Task: estimate the HSE06 result for CsFeMo2O8 (P-3m1).
Answer: calculated energy gap 3.87 eV

Task: estimate the r2SCAN result for IrGa2Ge (Cmcm) (remark: metallic, and in good metals electrons carry most of the heat).
Answer: Pugh ratio (K/G) 2.89, longitudinal sound velocity vL 4.30 km/s, transverse sound velocity 2.09 km/s, average sound velocity 2.35 km/s, Debye temperature 276 K and κ_min 0.73 W/(m K)